First-principles data

r²SCAN+rVV10 gives the (01-12) surface of K3V3O8 [P-3m1] a surface formation energy of 0.64 J/m².
r²SCAN gives the (1-20) facet of Ca7 Ir16 O48 V1 [P1, No. 1] (remark: may be polar) a surface formation energy of 0.98 J/m².
r²SCAN predicts that the (110) facet of L10 TiGa [P4/mmm, No. 123] has a surface formation energy of 1.59 J/m².
RPBE predicts that the (10-11) facet of Ag1 Se2 Sn1 [R-3m, No. 166] has a surface formation energy of 0.15 J/m².
r²SCAN+rVV10 gives the (11-3) facet of O1 Sc4 Zr1 [C2/c, No. 15] a surface formation energy of 1.61 J/m².
r²SCAN gives the (01-12) surface of CuInAl4S8 [R3m] (remark: may be polar) a surface formation energy of 0.43 J/m².
GGA-PBEsol predicts that the (103) facet of C2 Ti1 V2 [Immm, No. 71] has a surface formation energy of 2.43 J/m².
r²SCAN+rVV10 gives the (110) surface of Cu3AsSe4 [I-42m] a surface formation energy of 0.46 J/m².
r²SCAN predicts that the (111) facet of Ir7 Sc1 [Fm-3m, No. 225] has a surface formation energy of 2.37 J/m².
r²SCAN predicts that the (10-12) facet of Fe3 Sc2 Si1 [P6_3/mmc, No. 194] has a surface formation energy of 2.01 J/m².
r²SCAN+rVV10 predicts that the (110) surface of BiCu3S3 [P212121] has a surface formation energy of 0.56 J/m².
r²SCAN gives the (110) facet of Ca1 O6 V2 [Pbcn, No. 60] a surface formation energy of 0.71 J/m².
r²SCAN gives the (001) surface of MoSi2-type Ti2Zn [I4/mmm] a surface formation energy of 1.79 J/m².
r²SCAN gives the (1-32) facet of ordered Cd0.0625Zn0.9375GeAs0.5P1.5 [P1, No. 1] a surface formation energy of 0.82 J/m².
r²SCAN+rVV10 gives the (100) facet of Hg2 Si1 Te4 [I-4, No. 82] a surface formation energy of 0.56 J/m².
r²SCAN predicts that the (100) facet of ordered CdSe0.8S0.2 [I-4m2, No. 119] has a surface formation energy of 0.38 J/m².
r²SCAN predicts that the (10-2) facet of double perovskite Ca2ZnWO6 has a surface formation energy of 1.17 J/m².
r²SCAN gives the (010) surface of TaNi3 [Pmmn] (no spin) a surface formation energy of 2.50 J/m².
r²SCAN gives the (0001) facet of Ca1 Pb1 Zn1 [P6_3/mmc, No. 194] (remark: perhaps lowered by a distortion) a surface formation energy of 0.70 J/m².
r²SCAN predicts that the (001) surface of La8TiIr24Ga15 [Cmm2] has a surface formation energy of 1.78 J/m².
r²SCAN+rVV10 predicts that the (110) facet of Hf1 Mo1 [Pm-3m, No. 221] has a surface formation energy of 2.41 J/m².
r²SCAN+rVV10 predicts that the (001) surface of PdW7Se16 [P1] has a surface formation energy of 0.19 J/m².
r²SCAN predicts that the (211) facet of Au5 Hg8 [I-43m, No. 217] (remark: perhaps lowered by a distortion) has a surface formation energy of 0.27 J/m².
r²SCAN gives the (111) facet of Co1 Pt3 Si8 [Pm-3m, No. 221] (spin-paired calculation) a surface formation energy of 0.95 J/m².
r²SCAN predicts that the (10-10) facet of Mg8 N6 Zn1 [P6_3/mcm, No. 193] has a surface formation energy of 1.51 J/m².
r²SCAN+rVV10 gives the (0001) surface of V3WTe7Se [R3m] a surface formation energy of 0.18 J/m².
r²SCAN gives the (10-12) facet of Bi1 N27 Sc18 Y8 [P-3m1, No. 164] a surface formation energy of 2.37 J/m².
r²SCAN gives the (01-12) surface of Cu2Cd2In [P-3m1] a surface formation energy of 0.95 J/m².
r²SCAN gives the (021) facet of O6 Pd1 V2 [C2/c, No. 15] a surface formation energy of 0.42 J/m².
r²SCAN predicts that the (110) facet of Ag2 Hg1 S1 Se3 Si1 [Cm, No. 8] has a surface formation energy of 0.27 J/m².
r²SCAN predicts that the (100) facet of Ga3 Mg4 Pd1 [Pmm2, No. 25] has a surface formation energy of 0.85 J/m².
r²SCAN gives the (011) facet of Ba1 Mn2 O3 [Immm, No. 71] a surface formation energy of 0.80 J/m².